We ran DFT (r2SCAN) on Ni at the [1-210](10-13) STGB in hcp Ru (tilt axis [1-210], boundary plane (10-13)) (most stable site, one solute atom per 0.67 nm²) and found that its distance between the nickel solute and its closest ruthenium neighbor is 2.49 Å, its Bader charge of the Ni solute is 0.00 e and its V_Vor(Ni solute) is 13.6 Å^3.